Q: What does r²SCAN give for Ba$_5$N$_6$Ti$_2$ (001) (No. 2)?
A: The surface energy is 0.48 J/m2.